Simulation summary

crystal, symmetry, functional, result
BiCu2O3, C2/m, r2SCAN+U, number of electrons in occupied 2p states per O atom 5.1; occupied O 2p band center relative to the Fermi level -4.05 eV
Ga4AgCu3Y2, P-4m2, r2SCAN meta-GGA, number of electrons in occupied 4d states per Y atom 2.1; occupied Y 4d band center relative to the Fermi level -2.26 eV; number of electrons in occupied 3d states per Cu atom 9.7; occupied Cu 3d band center relative to the Fermi level -3.41 eV; number of electrons in occupied 4d states per Ag atom 9.7; occupied Ag 4d band center relative to the Fermi level -5.49 eV
RhGaO3, R-3, r2SCAN meta-GGA, number of electrons in occupied 4s states per Ga atom 0.5; mean energy of the filled gallium 4s states measured from the valence band edge -7.05 eV; number of electrons in occupied 4p states per Ga atom 0.7; mean energy of the filled gallium 4p states measured from the valence band edge -5.45 eV; number of electrons in occupied 4d states per Rh atom 7.3; mean energy of the filled rhodium 4d states measured from the valence band edge -2.15 eV
PtPd2Ge2, Cmc21, r2SCAN meta-GGA, number of electrons in occupied 4p states per Ge atom 2.7; occupied Ge 4p band center relative to the Fermi level -4.17 eV
AlLiK2P2, Ibam, r2SCAN meta-GGA, number of electrons in occupied 3p states per K atom 6.0; mean energy of the filled potassium 3p states measured from the valence band edge -14.52 eV; number of electrons in occupied 3p states per Al atom 1.9; number of electrons in occupied 3p states per P atom 4.5; mean energy of the filled phosphorus 3p states measured from the valence band edge -1.63 eV
AuPd4S, C2/c, r2SCAN meta-GGA, number of electrons in occupied 4d states per Pd atom 9.2; occupied Pd 4d band center relative to the Fermi level -2.77 eV; number of electrons in occupied 5d states per Au atom 9.8; occupied Au 5d band center relative to the Fermi level -3.85 eV; number of electrons in occupied 3p states per S atom 4.2; occupied S 3p band center relative to the Fermi level -6.24 eV
HfCo2Ge, Fm-3m, r2SCAN meta-GGA, number of electrons in occupied 4p states per Ge atom 3.2; occupied Ge 4p band center relative to the Fermi level -4.33 eV
MnCs4As2Cl12, R-3m, r2SCAN+U+rVV10, number of electrons in occupied 4p states per As atom 2.2; number of electrons in occupied 3p states per Cl atom 5.5; mean energy of the filled chlorine 3p states measured from the valence band edge -2.51 eV
ErTlS2, R-3m, r2SCAN+rVV10, number of electrons in occupied 6s states per Tl atom 1.9; mean energy of the filled thallium 6s states measured from the valence band edge -4.65 eV; number of electrons in occupied 6p states per Tl atom 0.9; number of electrons in occupied 5d states per Er atom 1.8; number of electrons in occupied 3p states per S atom 4.7; mean energy of the filled sulfur 3p states measured from the valence band edge -2.68 eV
InNb6Te3Se5, P-6, r2SCAN meta-GGA, number of electrons in occupied 5s states per In atom 1.8; occupied In 5s band center relative to the Fermi level -4.46 eV; number of electrons in occupied 5p states per In atom 1.2; number of electrons in occupied 4d states per Nb atom 4.3; occupied Nb 4d band center relative to the Fermi level -2.57 eV; number of electrons in occupied 5s states per Te atom 1.7
CaBiTiP3O12, R3c, r2SCAN meta-GGA, number of electrons in occupied 3p states per P atom 1.0; mean energy of the filled phosphorus 3p states measured from the valence band edge -5.75 eV; number of electrons in occupied 2p states per O atom 5.0; mean energy of the filled oxygen 2p states measured from the valence band edge -3.55 eV
ZnRhBa2N, P21/m, r2SCAN+rVV10, number of electrons in occupied 2p states per N atom 4.4; occupied N 2p band center relative to the Fermi level -2.67 eV
Rh6MgGe4, P-6m2, r2SCAN meta-GGA, number of electrons in occupied 4d states per Rh atom 8.4; occupied Rh 4d band center relative to the Fermi level -2.54 eV; number of electrons in occupied 4s states per Ge atom 1.4; occupied Ge 4s band center relative to the Fermi level -9.40 eV; number of electrons in occupied 4p states per Ge atom 2.7; occupied Ge 4p band center relative to the Fermi level -4.05 eV
Sc6Fe2Bi, Immm, r2SCAN meta-GGA, number of electrons in occupied 3d states per Sc atom 1.9; occupied Sc 3d band center relative to the Fermi level -1.43 eV; number of electrons in occupied 3d states per Fe atom 6.9; occupied Fe 3d band center relative to the Fermi level -2.25 eV; number of electrons in occupied 6s states per Bi atom 1.7; occupied Bi 6s band center relative to the Fermi level -11.81 eV
C10H12MnN2O8S2, P21/c, r2SCAN+rVV10, number of electrons in occupied 2p states per N atom 3.3; mean energy of the filled nitrogen 2p states measured from the valence band edge -5.21 eV; number of electrons in occupied 1s states per H atom 0.5; mean energy of the filled hydrogen 1s states measured from the valence band edge -7.34 eV; number of electrons in occupied 3d states per Mn atom 5.2; mean energy of the filled manganese 3d states measured from the valence band edge -1.80 eV
Sc2TiNi9, P4/mmm, r2SCAN meta-GGA, number of electrons in occupied 3d states per Sc atom 2.1; occupied Sc 3d band center relative to the Fermi level -2.53 eV; number of electrons in occupied 3d states per Ti atom 3.0; occupied Ti 3d band center relative to the Fermi level -2.67 eV; number of electrons in occupied 3d states per Ni atom 8.9; occupied Ni 3d band center relative to the Fermi level -1.90 eV
SnPdRhLaAs, P4/nmm, r2SCAN meta-GGA, number of electrons in occupied 4d states per Pd atom 9.3; occupied Pd 4d band center relative to the Fermi level -3.16 eV; number of electrons in occupied 5s states per Sn atom 1.4; occupied Sn 5s band center relative to the Fermi level -7.73 eV; number of electrons in occupied 5p states per Sn atom 2.7; occupied Sn 5p band center relative to the Fermi level -2.75 eV
FeBiLaCaO6, Pc, r2SCAN+U, number of electrons in occupied 5d states per La atom 1.2; occupied La 5d band center relative to the Fermi level -3.86 eV; number of electrons in occupied 4f states per La atom 0.2; occupied La 4f band center relative to the Fermi level -2.99 eV; number of electrons in occupied 6s states per Bi atom 1.4; occupied Bi 6s band center relative to the Fermi level -9.08 eV
Ru2Rb3O6, R3, r2SCAN meta-GGA, number of electrons in occupied 4p states per Rb atom 5.9; mean energy of the filled rubidium 4p states measured from the valence band edge -10.84 eV; number of electrons in occupied 4d states per Ru atom 5.8; mean energy of the filled ruthenium 4d states measured from the valence band edge -3.98 eV; number of electrons in occupied 2p states per O atom 4.9; mean energy of the filled oxygen 2p states measured from the valence band edge -3.59 eV
Al3Mo2Ti4, C2/m, r2SCAN meta-GGA, number of electrons in occupied 3d states per Ti atom 2.9; occupied Ti 3d band center relative to the Fermi level -1.47 eV; number of electrons in occupied 4d states per Mo atom 5.6; occupied Mo 4d band center relative to the Fermi level -1.91 eV; number of electrons in occupied 3p states per Al atom 2.3; occupied Al 3p band center relative to the Fermi level -2.84 eV
Fe5Ti6Ge, Immm, r2SCAN meta-GGA, number of electrons in occupied 3d states per Ti atom 2.9; occupied Ti 3d band center relative to the Fermi level -1.94 eV; number of electrons in occupied 3d states per Fe atom 6.9; occupied Fe 3d band center relative to the Fermi level -2.06 eV; number of electrons in occupied 4s states per Ge atom 1.4; occupied Ge 4s band center relative to the Fermi level -9.46 eV
ZrTiNi, P4/nmm, r2SCAN meta-GGA, number of electrons in occupied 4d states per Zr atom 3.1; occupied Zr 4d band center relative to the Fermi level -2.03 eV; number of electrons in occupied 3d states per Ti atom 2.9; occupied Ti 3d band center relative to the Fermi level -2.21 eV; number of electrons in occupied 3d states per Ni atom 8.7; occupied Ni 3d band center relative to the Fermi level -2.99 eV
Cr3TeO8, P63mc, r2SCAN+U, number of electrons in occupied 3d states per Cr atom 4.0; mean energy of the filled chromium 3d states measured from the valence band edge -2.59 eV; number of electrons in occupied 5s states per Te atom 0.7; mean energy of the filled tellurium 5s states measured from the valence band edge -10.57 eV; number of electrons in occupied 5p states per Te atom 1.3; mean energy of the filled tellurium 5p states measured from the valence band edge -6.55 eV
Ag2LiAsO4, I-4, r2SCAN meta-GGA, number of electrons in occupied 2p states per O atom 5.1; mean energy of the filled oxygen 2p states measured from the valence band edge -3.35 eV
Y5Mg5Fe4Al12Si6, P4/mmm, r2SCAN meta-GGA, number of electrons in occupied 4d states per Y atom 2.5; occupied Y 4d band center relative to the Fermi level -2.47 eV; number of electrons in occupied 3d states per Fe atom 7.2; occupied Fe 3d band center relative to the Fermi level -2.02 eV; number of electrons in occupied 3p states per Al atom 2.4; occupied Al 3p band center relative to the Fermi level -3.38 eV
In2PbNaBr6, R3, r2SCAN+rVV10, number of electrons in occupied 4p states per Br atom 5.4; mean energy of the filled bromine 4p states measured from the valence band edge -3.54 eV
zircon-type SmAsO4, -, r2SCAN meta-GGA, number of electrons in occupied 2p states per O atom 4.9; mean energy of the filled oxygen 2p states measured from the valence band edge -1.88 eV
TlPd6Ti, P4/mmm, r2SCAN meta-GGA, number of electrons in occupied 6p states per Tl atom 1.8; occupied Tl 6p band center relative to the Fermi level -3.60 eV
Sc3Ni8In, R3m, r2SCAN meta-GGA, number of electrons in occupied 3d states per Sc atom 2.0; occupied Sc 3d band center relative to the Fermi level -2.41 eV; number of electrons in occupied 3d states per Ni atom 8.9; occupied Ni 3d band center relative to the Fermi level -2.04 eV; number of electrons in occupied 5s states per In atom 1.3; occupied In 5s band center relative to the Fermi level -6.73 eV
C22H24Cl4Cu2N6S2, P-1, r2SCAN+rVV10, number of electrons in occupied 2p states per N atom 3.5; mean energy of the filled nitrogen 2p states measured from the valence band edge -4.62 eV; number of electrons in occupied 1s states per H atom 0.6; mean energy of the filled hydrogen 1s states measured from the valence band edge -6.08 eV; number of electrons in occupied 3d states per Cu atom 9.3; mean energy of the filled copper 3d states measured from the valence band edge -2.29 eV
hexagonal TiBaSe3, -, r2SCAN+rVV10, number of electrons in occupied 5p states per Ba atom 6.0; occupied Ba 5p band center relative to the Fermi level -13.28 eV; number of electrons in occupied 3d states per Ti atom 2.7; occupied Ti 3d band center relative to the Fermi level -2.81 eV; number of electrons in occupied 4p states per Se atom 4.8; occupied Se 4p band center relative to the Fermi level -2.56 eV
C16H10AgClN4O6, P-1, r2SCAN+rVV10, number of electrons in occupied 4d states per Ag atom 9.9; mean energy of the filled silver 4d states measured from the valence band edge -1.27 eV; number of electrons in occupied 2p states per C atom 2.6; mean energy of the filled carbon 2p states measured from the valence band edge -4.84 eV; number of electrons in occupied 2p states per O atom 4.6; mean energy of the filled oxygen 2p states measured from the valence band edge -3.85 eV